DFT results

compound	functional	remark	log10 of the site-normalized backward rate constant in s⁻¹ at unit coverages, 300 °C
the reaction AlBrCl3* → AlBrCl2* + Cl* on Al-terminated D023-ZrAl3(110)	harmonic transition-state theory on rev-vdW-DF2	this method missed its lab check on barriers; only an estimate, as no saddle converged; a reactant or product has no intact minimum	8.6